Calculated properties

Compound  System  Method  Directional harmonic mean hole mass ⟨1/mh*⟩⁻¹ [m_0]  observed
zinc blende GaP  pressurized to 1 GPa  MS2  0.236  GaP (zincblende, F-43m) at ambient pressure: hole mass = 0.5 m_e (300 K)